Computed values

V2Sn2S5Se3 [Pm]
functional: LDA
net spin moment: 0.11 μB per atom

D03 triiron aluminide, ε = -3.6% along [111], all other strain components zero
functional: PBEsol
net spin moment: 1.37 μB per atom
experimental value: unstrained Fe3Al (Fm-3m): saturation moment per atom = 1.3 μB

Cu3TeF8 [C222], on the lattice of Ag3TeF8
functional: r2SCAN-L
net spin moment: 0.08 μB per atom

strontium manganese phosphide (SrMnP) [P4/nmm, No. 129]
functional: PBEsol+SOC
net spin moment: 0.51 μB per atom

MnAl6Pb2 intermetallic [P-62m, No. 189]
functional: r2SCAN+rVV10
net spin moment: 0.11 μB per atom

NpCl3 [P63/m], +1% uniaxial strain along [0001]
functional: HSE06
net spin moment: 1.00 μB per atom

MnFe8Pt2Pd intermetallic [Amm2, No. 38], strained +2.25% in shear between [001] and [010]
functional: EV93
remark: not the ground state
net spin moment: 2.26 μB per atom

manganese iron lead fluoride (Mn3FePb2F12) [C2, No. 5]
functional: r2SCAN+rVV10
net spin moment: 1.06 μB per atom